crystal, symmetry, method, energy relative to the R-3m phase [meV/atom]
Mg3 O4 Zn1, "Cmmm, no. 65", RPBE+D3, -1.27
Ge1 Sn1, "P63mc, no. 186", PBE, -60.47